| Formula | Space group | Case | Theory | Result |
|---|---|---|---|---|
| trigonal KNaPH | P3m1 | +3% uniaxial strain along [11-20] | PET-OMat-S (machine-learned potential) | volume 24.1 Å³/atom |
| TiCo2RuSi5 | P3m1 | - | MS-PBEl | calculated band gap 0.00 eV |
| orthorhombic K$_2$PdS$_2$ | Cmc2$_1$ | - | PET-OMAD-S (machine-learned potential) | energy of formation -0.93 eV/atom |
| orthorhombic RbHg$_2$AlTe$_4$ | I222 | - | r2SCAN meta-GGA | energy of formation -0.57 eV/atom |